Computed values

## KCoO2 (space group P4/nmm)
r²SCAN+U results
enthalpy of formation: -1.4 eV/atom

## Cs2Se3S2 (space group Cmc21)
r²SCAN+rVV10 results
enthalpy of formation: -0.7 eV/atom